{"formula": "InCuAl2O4", "sg": "P-6m2", "xc": "MACE-MPA-0 (machine-learned potential)", "remark": "without LO-TO splitting", "top optical phonon [cm-1]": 723}
{"formula": "Sr2LuInTe4", "sg": "Imma", "case": "C2/m order with 46% unlike pairs", "xc": "PET-OMat-S (machine-learned potential)", "energy relative to the P2/m order with 46% unlike pairs [meV/atom]": 5.218}
{"formula": "Bi6O8Te", "sg": "R-3", "xc": "PBEsol", "onset of strong absorption (10 per μm) [eV]": 2.199, "reflectance at 589 nm [%]": 34.27, "refractive index at 589 nm": 3.809, "extinction coefficient at 589 nm": 0.234, "refractive index at 193 nm": 1.595, "extinction coefficient at 193 nm": 1.654}
{"formula": "skippenite (Bi2Se2Te)", "case": "+2.4% uniaxial strain along [0001]", "xc": "HSE06+D3", "onset of strong absorption (10 per μm) [eV]": 1.864, "reflectance at 589 nm [%]": 52.48, "refractive index at 589 nm": 5.872, "extinction coefficient at 589 nm": 1.486, "refractive index at 193 nm": 0.924, "extinction coefficient at 193 nm": 1.610}